DFT results

With r²SCAN, we obtain for neutral antisite calcium on the lanthanum sublattice ($\mathrm{Ca_{La}}$) in CaLa$_{2}$CoBi (P4/mmm) (supercell of 30 atoms) an electronic density of states near the Fermi level (within about 0.4 eV) of 0.557 states/eV per atom.
With optB88-vdW, we obtain for Al$_{4}$HfZr$_{2}$C$_{6}$ (R3m) an electronic density of states near the Fermi level (within about 0.4 eV) of 0.146 states/eV per atom.
With rev-vdW-DF2, we obtain for the neutral scandium vacancy ($\mathrm{V_{Sc}}$) in ScTiCu$_{4}$Al$_{2}$ (P4/mmm) (supercell of 32 atoms) an electronic density of states near the Fermi level (within about 0.4 eV) of 0.429 states/eV per atom.
With r2SCAN+SOC, we obtain for NbW$_{3}$Mo$_{8}$ (Cmmm) an electronic density of states near the Fermi level (within about 0.4 eV) of 0.521 states/eV per atom.
With PBEsol, we obtain for TiW$_{2}$Mn (P4/nmm) an electronic density of states near the Fermi level (within about 0.4 eV) of 0.602 states/eV per atom, a modulus of rigidity (Hill average) of 97.14 GPa, an aggregate Young's modulus Y (VRH) of 259.0 GPa, an elastic constant C$_{11}$ of 385.3 GPa, an elastic constant C$_{12}$ of 219.9 GPa and an elastic constant C$_{13}$ of 172.5 GPa.
Calculations on a neutral Ti-on-Mo antisite (next to 7 Nb and 1 Ti) in TiNb5Mo6 (Immm) (24-atom cell) with PBEsol yield an electronic density of states near the Fermi level (within about 0.4 eV) of 0.913 states/eV per atom.
Calculations on a gold-on-copper substitution ($\mathrm{Au_{Cu}}$) (next to 2 Cu, 6 Ni and 4 Sn) in Ni$_{3}$Cu$_{3}$Sn$_{2}$ (Pmmm) (1/12 substitution) with SOGGA yield an electronic density of states near the Fermi level (within about 0.4 eV) of 0.536 states/eV per atom.
With r2SCAN-L, we obtain for Al$_{2}$VO$_{5}$ (Cmcm) an electronic density of states near the Fermi level (within about 0.4 eV) of 0.219 states/eV per atom, a spin polarization near the Fermi level of 99.03 % and a highest spin magnetic moment among all atomic sites of 0.975 μB.
Calculations on AgGaAl5 (P4/mmm) with PBEsol+D3(BJ) yield an electronic density of states near the Fermi level (within about 0.4 eV) of 0.382 states/eV per atom.
With PBEsol, we obtain for Hf substituting for Ti in TiV7 (R-3m) (1 in 4) an electronic density of states near the Fermi level (within about 0.4 eV) of 1.642 states/eV per atom.
With PBEsol, we obtain for P substituting for Se (site 3 of 5) in Ti3Se5 (P-1) (1 in 20) an electronic density of states near the Fermi level (within about 0.4 eV) of 0.553 states/eV per atom.
Calculations on a neutral Ir-on-Ti antisite in TiTaIr2 (P4/mmm) (32-atom cell) with LDA yield an electronic density of states near the Fermi level (within about 0.4 eV) of 0.590 states/eV per atom.
With PBEsol, we obtain for Ir$_{12}$CoRu$_{2}$ (I4/m) an electronic density of states near the Fermi level (within about 0.4 eV) of 0.978 states/eV per atom, a spin polarization near the Fermi level of -0.97 %, a highest spin magnetic moment among all atomic sites of 0.758 μB and a mixing energy relative to Ir$_{4}$Co and Ir$_{4}$Ru in the I4/m structure of 4.347 meV atom⁻¹.
With vdW-DF2, we obtain for the neutral aluminum vacancy ($\mathrm{V_{Al}}$) (site 1 of 2) in Pt$_{2}$NiCuAl$_{2}$ (R3m) (supercell of 24 atoms) an electronic density of states near the Fermi level (within about 0.4 eV) of 0.616 states/eV per atom.
Calculations on the neutral iron vacancy ($\mathrm{V_{Fe}}$) (site 3 of 4) in MgSc$_{3}$Fe$_{8}$ (R3m) (supercell of 36 atoms) with PBEsol yield an electronic density of states near the Fermi level (within about 0.4 eV) of 0.986 states/eV per atom, a spin polarization near the Fermi level of -8.83 %, a net magnetic moment of the simulation cell (spin only) of 29.16 μB and a highest spin magnetic moment among all atomic sites of 1.617 μB.
With PBEsol, we obtain for Au substituting for Pd (site 1 of 4) in MoPd9Ag2 (P4/mmm) (1 in 18) an electronic density of states near the Fermi level (within about 0.4 eV) of 0.996 states/eV per atom.
Calculations on the neutral yttrium vacancy ($\mathrm{V_{Y}}$) (14-fold site) in Y$_{3}$Ru$_{2}$Ni (P4/mmm) (supercell of 24 atoms) with HISS yield an electronic density of states near the Fermi level (within about 0.4 eV) of 0.464 states/eV per atom.
Calculations on Mn$_{2}$FePtNi$_{4}$Pd$_{4}$ (P1) with r²SCAN yield an electronic density of states near the Fermi level (within about 0.4 eV) of 0.545 states/eV per atom, a spin polarization near the Fermi level of -45.86 %, a highest spin magnetic moment among all atomic sites of 4.011 μB and a mixing energy relative to Mn$_{2}$FePtNi$_{8}$ and Mn$_{2}$FePtPd$_{8}$ in the Cm structure of 37.88 meV atom⁻¹.
With PBEsol, we obtain for neutral antisite aluminum on the nickel sublattice ($\mathrm{Al_{Ni}}$) (site 2 of 3) in Rh$_{2}$Ni$_{5}$Al$_{7}$ (P2/m) (supercell of 28 atoms) an electronic density of states near the Fermi level (within about 0.4 eV) of 0.398 states/eV per atom.
With r²SCAN, we obtain for a neutral Ga-on-P antisite in FrGaP (Immm) (30-atom cell) an electronic density of states near the Fermi level (within about 0.4 eV) of 0.224 states/eV per atom.
With PBEsol, we obtain for neutral antisite silver on the palladium sublattice ($\mathrm{Ag_{Pd}}$) in ZrPdAg (P6$_{3}$/mmc) (supercell of 36 atoms) an electronic density of states near the Fermi level (within about 0.4 eV) of 0.692 states/eV per atom.
Calculations on Pd substituting for Mn in Cu2Sb-type MnAlGe (P4/nmm) (1 in 8) with r2SCAN+rVV10 yield an electronic density of states near the Fermi level (within about 0.4 eV) of 0.373 states/eV per atom, a spin polarization near the Fermi level of 12.90 %, a net magnetic moment of the simulation cell (spin only) of 17.93 μB and a highest spin magnetic moment among all atomic sites of 2.950 μB.
Calculations on a tin-on-aluminum substitution ($\mathrm{Sn_{Al}}$) in purple plague (AuAl$_{2}$) (1/16 substitution) with r²SCAN yield an electronic density of states near the Fermi level (within about 0.4 eV) of 0.267 states/eV per atom.
With HSE06, we obtain for ScCuGa$_{2}$ (Cmcm) an electronic density of states near the Fermi level (within about 0.4 eV) of 0.309 states/eV per atom.